DFT-r2SCAN gives PuCu6Al6 (Immm) a mean Bader charge on plutonium atoms of 1.03 e, a mean Bader charge on copper atoms of -0.98 e and a mean Bader charge on aluminum atoms of 0.80 e.

DFT-r2SCAN predicts that Hf2ZnSi2 (No. 12) has a wavelength of the reflectance dip of 390 nm and a reflectance at the dip of 46 %.